Calculated properties

At the HSE level, In on Ga's site next to a vacancy of N in wurtzite GaN [P63mc] (in its lowest form at each charge) (remark: not checked against measurements) shows a change in charged-state formation energy at EF = VBM, q = +2, hydrostatic ΔV/V = +1.5% of -199 meV, a ΔE_form (+2% biaxial strain, (001) plane, q = +2, EF at VBM) of -262 meV and a ΔE_form (+1% strain, uniaxial stress ∥ [100], q = +2, EF at VBM, most stable orientation) of -43 meV.